BLYP predicts that a 2D sheet of ordered FeS0.5Te0.5 (+1.2% uniaxial strain in its plane, at right angles to a shortest lattice vector) (remark: doubtful) has a work function φ of 4.12 eV.

PBEsol predicts that a 2D sheet of vanadium(III) bromide has a work function φ of 5.48 eV.

LDA gives a sheet of In2Sb2SeS2Te3 a work function φ of 5.46 eV.

LDA predicts that a 2D sheet of WNbS2Se2 (-0.75% biaxial strain in its plane) (remark: doubtful) has a work function φ of 6.02 eV.

r²SCAN gives a 2D sheet of ReMoSe4 a work function φ of 4.46 eV.

RPBE gives a 2D sheet of MoTaSe4 a work function φ of 5.41 eV.

r²SCAN gives a 2D sheet of niobium diselenide a work function φ of 5.64 eV.

HSE06 gives a 2D sheet of SnTiTe4 (remark: doubtful: this k-mesh is coarse for a metal) a work function φ of 5.26 eV.

PBE predicts that a sheet of CuCl2 (-1.5% uniaxial strain in its plane, at right angles to a shortest lattice vector) has a work function φ of 6.47 eV.

PBE predicts that a 2D sheet of ZrWS4 (on the lattice of WMoS4) has a work function φ of 5.85 eV.

PBEsol gives a sheet of ReTe2 (on the lattice of WTe2) a work function φ of 3.71 eV.

LDA gives a 2D sheet of TaHf3S3Se5 a work function φ of 5.32 eV.

LDA gives a 2D sheet of CdSnSSe (-0.8% biaxial strain in its plane) (remark: doubtful) a work function φ of 4.10 eV.

rev-vdW-DF2 gives a 2D sheet of AuC12 (remark: doubtful) a work function φ of 4.77 eV.

PBEsol gives a 2D sheet of LaTbTe6 (-0.8% biaxial strain in its plane) (remark: doubtful) a work function φ of 4.81 eV.

PBEsol predicts that a sheet of IrO2 (+1% biaxial strain in its plane) has a work function φ of 6.29 eV.

r²SCAN predicts that a 2D sheet of TiSSe has a work function φ of 5.59 eV.

PBEsol predicts that a 2D sheet of SnZrTe4 has a work function φ of 5.20 eV.

PBE predicts that a sheet of SnTe2 has a work function φ of 5.10 eV.

PBE predicts that a 2D sheet of SnZrSe4 (on the lattice of ZrSnS4) has a work function φ of 5.58 eV.

LDA gives a 2D sheet of MoTaS4 a work function φ of 6.18 eV.

PBE gives a 2D sheet of SnTi3Se8 a work function φ of 5.34 eV.

PBE gives a 2D sheet of ordered Hf0.5Ti0.5SeTe a work function φ of 4.98 eV.

WC predicts that a 2D sheet of zinc nitride fluoride (remark: doubtful) has a work function φ of 3.84 eV.